Q: What does r²SCAN give for a neutral missing Ca atom (V_Ca) in Ca2Co12P7 (P-6, #174) (1a position, fractional coordinates 0, 0, 0, calcium-rich environment)?
A: The unrelaxed defect formation energy is 3.04 eV and the change in total magnetic moment is -1.2 Bohr magnetons.

Q: What does r2SCAN+rVV10 give for a neutral Se vacancy in Ge5Te4Se (I4/mmm) (Se-rich) (remark: Another defect let the crystal relax to a form that is 18 meV per atom lower, so the crystal is unstable at 0 K, and these numbers are for the undistorted form)?
A: The unrelaxed defect formation energy is 2.85 eV and the change in total magnetic moment is 0.0 Bohr magnetons.